At the PBE0 level, Cs2La2TeSe3 [P3m1] (+3% biaxial strain in the (11-20) plane, other dimensions held) shows a calculated E_gap of 3.04 eV.